{"compound": "Mg2CdZnO4", "space_group": "P4mm", "method": "PW91", "c13 [GPa]": 99.03, "c33 [GPa]": 184.3, "c44 [GPa]": 76.14}
{"compound": "SnTi3S8", "space_group": "No. 81", "method": "GFN1-xTB (tight binding)", "remark": "doubtful: it relaxed to a cell whose proportions differ from the given one's by over 8%", "c13 [GPa]": 15.84, "c33 [GPa]": 37.19, "c44 [GPa]": 4.34, "ν_H": 0.355, "v_L (polycrystal) [km s⁻¹]": 2.873, "aggregate shear-wave velocity V_S [km s⁻¹]": 1.362}
{"compound": "InSnPBr", "space_group": "No. 160", "method": "optB88-vdW", "c13 [GPa]": 21.33, "c33 [GPa]": 38.30, "c44 [GPa]": 11.42, "ν_H": 0.313}
{"compound": "LiTiO2", "space_group": "No. 123", "method": "vdW-DF", "c13 [GPa]": 71.01, "c33 [GPa]": 525.7, "c44 [GPa]": 129.3, "ν_H": 0.233, "v_L (polycrystal) [km s⁻¹]": 9.036, "aggregate shear-wave velocity V_S [km s⁻¹]": 5.331}
{"compound": "HfCrN2", "space_group": "No. 187", "method": "DFT (PBEsol)", "c13 [GPa]": 158.1, "c33 [GPa]": 580.5, "c44 [GPa]": 14.99, "highest spin magnetic moment among all atomic sites [μB]": 1.496, "ν_H": 0.380}
{"compound": "In2AlP2As", "space_group": "No. 156", "method": "DFT (PBEsol)", "c13 [GPa]": 38.38, "c33 [GPa]": 130.3, "c44 [GPa]": 28.56, "ν_H": 0.290, "hardness (Vickers, empirical estimate) [GPa]": 5.016, "v_L (polycrystal) [km s⁻¹]": 5.029}
{"compound": "GaAl2Sb3", "space_group": "No. 119", "method": "DFT (PBE)", "c13 [GPa]": 33.36, "c33 [GPa]": 74.86, "c44 [GPa]": 36.75, "ν_H": 0.242, "hardness (Vickers, empirical estimate) [GPa]": 4.446, "v_L (polycrystal) [km s⁻¹]": 4.421}
{"compound": "MoSeTe", "space_group": "No. 186", "method": "rVV10", "c13 [GPa]": 14.92, "c33 [GPa]": 55.30, "c44 [GPa]": 15.52, "ν_H": 0.236}
{"compound": "CaLaAlO4", "space_group": "No. 107", "method": "DFT (PBEsol)", "c13 [GPa]": 125.5, "c33 [GPa]": 258.4, "c44 [GPa]": 97.81, "ν_H": 0.269, "v_L (polycrystal) [km s⁻¹]": 7.350, "aggregate shear-wave velocity V_S [km s⁻¹]": 4.130}
{"compound": "GaAl2P3", "space_group": "I-4m2", "method": "DFT (r2SCAN)", "c13 [GPa]": 65.99, "c33 [GPa]": 138.6, "c44 [GPa]": 63.07, "ν_H": 0.258, "hardness (Vickers, empirical estimate) [GPa]": 7.852, "v_L (polycrystal) [km s⁻¹]": 7.366}
{"compound": "InAlO3", "space_group": "No. 167", "method": "DFT (r2SCAN)", "c13 [GPa]": 94.40, "c33 [GPa]": 324.1, "c44 [GPa]": 98.47, "ν_H": 0.329, "v_L (polycrystal) [km s⁻¹]": 7.003, "aggregate shear-wave velocity V_S [km s⁻¹]": 3.537}
{"compound": "ordered Sc0.5In0.5N", "space_group": "No. 166", "method": "DFT (PBEsol)", "c13 [GPa]": 101.8, "c33 [GPa]": 358.8, "c44 [GPa]": 85.77}
{"compound": "ReSSe", "space_group": "No. 160", "method": "PBE+D3(BJ)", "c13 [GPa]": 38.05, "c33 [GPa]": 63.09, "c44 [GPa]": 10.35}
{"compound": "ordered In0.5Ga0.5S", "space_group": "No. 187", "method": "PBE+D3(BJ)", "c13 [GPa]": 11.36, "c33 [GPa]": 39.11, "c44 [GPa]": 8.99, "ν_H": 0.265}
{"compound": "ordered In0.75Ga0.25H3", "space_group": "No. 166", "method": "DFT (r2SCAN)", "c13 [GPa]": 10.71, "c33 [GPa]": 68.94, "c44 [GPa]": 21.70, "ν_H": 0.182, "v_L (polycrystal) [km s⁻¹]": 4.678, "aggregate shear-wave velocity V_S [km s⁻¹]": 2.916}
{"compound": "Li2MgSb", "space_group": "No. 123", "method": "DFT (PBE)", "c13 [GPa]": 11.57, "c33 [GPa]": 65.78, "c44 [GPa]": 24.52, "ν_H": 0.175, "v_L (polycrystal) [km s⁻¹]": 4.728, "aggregate shear-wave velocity V_S [km s⁻¹]": 2.967}
{"compound": "ordered TlBr0.5I0.5", "space_group": "No. 123", "method": "DFT (PBE)", "c13 [GPa]": 5.50, "c33 [GPa]": 33.33, "c44 [GPa]": 3.24}
{"compound": "TiMoN", "space_group": "No. 160", "method": "DFT (PBE)", "c13 [GPa]": 161.7, "c33 [GPa]": 406.5, "c44 [GPa]": 17.49, "Drude plasma energy ħω_p averaged over directions [eV]": 4.175, "basal-plane Drude plasma energy ħω_p [eV]": 4.232, "unscreened plasma frequency along c [eV]": 4.058}
{"compound": "TiSi4C5", "space_group": "No. 156", "method": "GFN1-xTB (tight binding)", "c13 [GPa]": 95.77, "c33 [GPa]": 355.2, "c44 [GPa]": 68.91}
{"compound": "magnesium phosphide", "space_group": "No. 164", "method": "r²SCAN+D3(BJ)", "c13 [GPa]": 33.18, "c33 [GPa]": 116.3, "c44 [GPa]": 36.39, "ν_H": 0.290, "v_L (polycrystal) [km s⁻¹]": 6.960, "aggregate shear-wave velocity V_S [km s⁻¹]": 3.788}
{"compound": "niobium arsenide", "space_group": "No. 194", "method": "DFT (PBE)", "c13 [GPa]": 131.6, "c33 [GPa]": 313.7, "c44 [GPa]": 179.0, "ν_H": 0.255, "v_L (polycrystal) [km s⁻¹]": 5.942, "aggregate shear-wave velocity V_S [km s⁻¹]": 3.407}
{"compound": "paraelectric hexagonal YGaO3", "method": "DFT (PBEsol)", "c13 [GPa]": 145.6, "c33 [GPa]": 262.5, "c44 [GPa]": 99.50, "ν_H": 0.316, "v_L (polycrystal) [km s⁻¹]": 7.166, "aggregate shear-wave velocity V_S [km s⁻¹]": 3.716}
{"compound": "barium hafnium sulfide", "space_group": "No. 156", "method": "DFT (PBEsol)", "c13 [GPa]": 47.73, "c33 [GPa]": 79.09, "c44 [GPa]": 37.97}
{"compound": "MnNi2", "space_group": "No. 164", "method": "DFT (PBE)", "c13 [GPa]": 132.0, "c33 [GPa]": 450.1, "c44 [GPa]": 101.0, "ν_H": 0.312, "v_L (polycrystal) [km s⁻¹]": 6.594, "aggregate shear-wave velocity V_S [km s⁻¹]": 3.445}